Calculated properties

According to r2SCAN, tetragonal LaAgAl$_3$ intermetallic [I$\bar{4}$m2] has a ρλ along the worst axis of 25.1 ×10⁻¹⁶ Ω m².

At the r2SCAN+rVV10 level, tetragonal InBi intermetallic [P4/nmm] shows a R(450 nm) of 61 %, a R(550 nm) of 73 %, a R(633 nm) of 75 % and a R(650 nm) of 74 %.